Simulation summary

At the r2SCAN+rVV10 level, a slab model of the tetragonal ZrO₂ (001) surface (P42/nmc, free-standing, 6 cation layers) (indexed on a 3.6 × 3.6 × 5.2 Å cell, in-plane lattice relaxed, with areas as cut, bare) (remark: not checked against measurements) shows an energy of the crystal that it was cut from relative to the bulk monoclinic (P21/c) phase of 60.9 meV per cation.

At the one-shot HSE06 on r2SCAN+rVV10 orbitals and geometries level, a substrate-free Hf₀.₅Zr₀.₅O₂ film with a thickness of 8 cation layers, cut parallel to the (011) plane of the polar Pca21 crystal (polar axis c, Hf and Zr in alternate planes, with 2 × (F⁻ added on the positive face and O replaced by F on the negative face) per 37 Å² cell, faces named by its polarization as cut) (remark: not checked against measurements) shows an energy of the crystal that it was cut from relative to the bulk monoclinic (P21/c) phase of 66.1 meV per cation.

According to r2SCAN+rVV10, a free-standing (010) film of 5 cation layers cut from polar orthorhombic (Pca21) HfO2 (polar axis c, bare) (remark: not checked against measurements) has an energy of the crystal that it was cut from relative to the bulk monoclinic (P21/c) phase of 44.8 meV per cation.